At the r²SCAN (VASP) level, O in an interstitial site at the coherent twin boundary with (111) twin plane in cubic Ge (Fd3̄m, #227) (net charge 0, measured from its minimum-energy position in the bulk) (remark: not checked against measurements) shows a site energy at 0.0 Å from the fault center with 2 Ge neighbors of -0.094 eV, a site energy at 1.2 Å from the fault center with 2 Ge neighbors of -0.063 eV and a site energy at 3.3 Å from the fault center with 2 Ge neighbors of 0.025 eV.
At the RPBE on rescaled r²SCAN geometries (VASP) level, bismuth on a silver site at a coherent twin boundary (CTB) on (111) in cubic Ag (Fm3̄m, #225) (with respect to the same site in the bulk) (remark: not checked against measurements) shows an E_seg (hexagonal stacking, 0.0 Å from the fault midplane) of -0.018 eV and a site energy at 2.4 Å from the fault center (cubic stacking) of -0.009 eV.
At the PBEsol on rescaled r²SCAN geometries (VASP) level, substitutional C on the Al site at the (111) intrinsic stacking fault in cubic AlN (F4̄3m, #216) (charge state +1, relative to its bulk site on the lower-energy side of the polar fault) (remark: not checked against measurements; uncertain by about 0.02 eV from the potential step across the fault) shows a site energy at 0.3 Å from the fault center toward the cation face (hexagonal stacking) of 0.153 eV, a relative energy of the site in a hexagonally stacked layer 2.2 Å from the fault centre towards the anion-terminated face of 0.384 eV and a site energy at 2.8 Å from the fault center toward the cation face (cubic stacking) of 0.015 eV.